First-principles data

a-InGaZnO$_{4}$ at a low density of 5.24 g/cm³, O atom (neighbours Ga at 1.91 Å (which has 4 O), In at 2.18 Å (5 O), In at 2.22 Å (6 O), In at 2.23 Å (6 O)), no defects, quench #8, broadening = 1 eV, energy calibrated to expt. ZnO peak; r2SCAN with half a core hole (remark: such values missed their lab check; a learned potential made the glass); oxygen K-edge photoabsorption onset (defined by σ reaching 0.25 Mb) 532.00 eV; intensity-weighted mean energy of the O K-edge absorption (528–548 eV) 538.64 eV; photon energy of the 1st of 2 absorption maxima at the oxygen K edge 534.4 eV; position of the 2nd of 2 oxygen K-edge absorption peaks 538.8 eV